Calculated properties

## ZrFe₄P₂ (space group P4₂/mnm), neutral Va_Fe center, 28-atom supercell, referenced to the pure elements
r2SCAN results
formation energy: 1.1 eV

## Ag₈SeTe₃ (space group P1), neutral Va_Ag center (next to 3 Ag, 1 Se and 3 Te), 24-atom supercell, referenced to the pure elements
LDA results
remark: doubtful: it includes the strain energy of another functional's geometry
formation energy: 0.6 eV

## Ge₅Si₂C (space group Cmm2), neutral Va_Ge center (site 3 of 3), 32-atom supercell, referenced to the pure elements
PET-OMat-S (machine-learned potential) results
formation energy: 1.4 eV

## Cu₂Cr₃AsS₈ (space group R3̄m), neutral Hᵢ center, 28-atom supercell, referenced to the pure elements
MACE-MPA-0 (machine-learned potential) results
formation energy: 0.4 eV

## In₄Ga₃Sb₇ (space group I4̄m2), neutral Gaᵢ center, 28-atom supercell, referenced to the pure elements
HSE06 results
remark: doubtful: it includes the strain energy of another functional's geometry
formation energy: 2.0 eV

## MgLa2Sn9 (space group P4/mmm), neutral Sn vacancy (site 1 of 4), 24-atom cell, from the pure elements
r2SCAN+SOC results
remark: doubtful: it includes the strain energy of another functional's geometry
formation energy: 0.2 eV

## Hf₂TaS₂Se₄ (space group P3m1), neutral Va_Se center (site 4 of 4), 36-atom supercell, referenced to the pure elements
PET-OMat-S (machine-learned potential) results
remark: doubtful: it includes the strain energy of another functional's geometry
formation energy: 2.1 eV

## Hf₆Zr₂CN₇ (space group Pmmm), neutral Va_Hf center (site 1 of 4), 32-atom supercell, referenced to the pure elements
HSE06 results
remark: doubtful: it includes the strain energy of another functional's geometry
formation energy: 2.3 eV

## Rb₄CuSi₂O₇ (space group P1̄), neutral Va_O center (site 4 of 4), 28-atom supercell, referenced to the pure elements
r2SCAN+D4 results
remark: doubtful: it includes the strain energy of another functional's geometry
formation energy: 5.1 eV

## PdTl₂F₅ (space group P4/mmm), neutral Pdᵢ center, 32-atom supercell, referenced to the pure elements
r2SCAN results
formation energy: 1.1 eV

## Pd₅Ag₄Zn (space group P4/mmm), neutral Va_Ag center (site 2 of 2), 40-atom supercell, referenced to the pure elements
MS-PBEl results
remark: doubtful: it includes the strain energy of another functional's geometry
formation energy: 1.5 eV

## MgRhCo₂C (space group P4/mmm), neutral Va_Rh center, 30-atom supercell, referenced to the pure elements
HSE06 results
remark: doubtful: it includes the strain energy of another functional's geometry
formation energy: 1.4 eV

## ZrSn2SSe5 (space group Cm), neutral S-on-Sn antisite (next to 2 S and 4 Se), 27-atom cell, from the pure elements
rVV10 results
formation energy: 1.8 eV

## Ga6P4SbAs (space group C222), neutral As-on-Ga antisite (next to 4 P), 48-atom cell, from the pure elements
OFR2 results
remark: doubtful: it includes the strain energy of another functional's geometry
formation energy: 2.3 eV

## YPdAl₅ (space group P4/mmm), neutral Va_Al center (12-fold site), 28-atom supercell, referenced to the pure elements
r2SCAN results
formation energy: 1.6 eV

## SrZn₂In (space group R3m), neutral Va_Zn center (6-fold site), 32-atom supercell, referenced to the pure elements
PBEsol results
formation energy: 0.9 eV

## KCaAs (space group P4/nmm), neutral Va_As center, 24-atom supercell, referenced to the pure elements
HSE06 results
remark: doubtful: it includes the strain energy of another functional's geometry
formation energy: 4.0 eV

## TaTi₂SnS₈ (space group C2/m), neutral Va_S center (site 3 of 4), 24-atom supercell, referenced to the pure elements
HSE06+D3(BJ) results
remark: doubtful: it includes the strain energy of another functional's geometry
formation energy: 2.2 eV

## HfCoNi₄ (space group F4̄3m), neutral Va_Hf center, 24-atom supercell, referenced to the pure elements
r2SCAN results
remark: doubtful: it includes the strain energy of another functional's geometry
formation energy: 5.0 eV

## RhPt₄Al₅ (space group P4/m), neutral Va_Al center (8-fold site), 30-atom supercell, referenced to the pure elements
r2SCAN results
formation energy: 1.4 eV

## WMn₂ (space group Fd3̄m), neutral Va_W center, 24-site supercell, μ_W at the W-rich limit
HSE06 results
remark: doubtful: it includes the strain energy of another functional's geometry
formation energy: 3.3 eV

## GaAl7N8 (space group Fmm2), neutral Al vacancy (site 2 of 4), 48-atom cell, from the pure elements
r2SCAN+D4 results
formation energy: 8.7 eV

## Y₂HfPt₃Si₄ (space group P4̄m2), neutral Va_Pt center (8-fold site), 30-atom supercell, referenced to the pure elements
HSE06 results
remark: doubtful: it includes the strain energy of another functional's geometry
formation energy: 3.7 eV

## Cd3ZnS2Se2 (space group Amm2), neutral Se vacancy, 32-atom cell, from the pure elements
LDA results
remark: doubtful: it includes the strain energy of another functional's geometry
formation energy: 2.3 eV